Computed values

r2SCAN+rVV10 predicts that YInSe3 (space group Cmc21) has an average volume per atom of 29 Å³ per atom.